Calculations on CoPdSi₂ (space group P4mm, tetragonal) with DFT (PBE) (remark: doubtful: it includes the strain energy of another functional's geometry) yield an E_form of -0.40 eV per atom.
Calculations on Sn₅O₆ (space group P2₁/c, monoclinic) with rev-vdW-DF2 yield a unit cell dimension a of 13.73 Å, a cell length b of 4.914 Å, a c of 5.846 Å, a density of 5.809 g/cm^3, an average distance from each atom to its closest neighbor of 2.093 Å and a conventional-cell β of 91.90 degrees.